DFT results

tetragonal Cs2AgCuF6 (I4/mmm) by r2SCAN -> hole effective mass mh* in the (001) plane 0.94 m₀, hole effective mass along c 36 m₀
Rb4CmF10 (P-1) by r2SCAN -> effective hole mass along a direction 21° from the a axis 22 m₀, mh* (19° from b) 50 m₀
La6OsCl11 (C2/m) by r2SCAN+rVV10 -> hole eff. mass (3° from c) 2.0 m₀, hole effective mass at 3° from the normal to the bc plane 26 m₀
monoclinic MnAsF2 (P21/m) by r2SCAN+U+rVV10 -> m*h,a 0.34 m₀, hole eff. mass (b direction) 2.9 m₀
triclinic Tl2CrSnBr6 (P-1) by r2SCAN+U+rVV10 -> m*h (25° off [11−1]) 0.87 m₀, mh* (4° from b) 1.7 m₀, m*h (17° off [1−11]) 21 m₀
triclinic SrYMnS4 (P-1) by r2SCAN -> m*h (11° off [011]) 1.7 m₀, m*h (6° off [110]) 3.8 m₀, m*h (15° off [1−11]) 8.7 m₀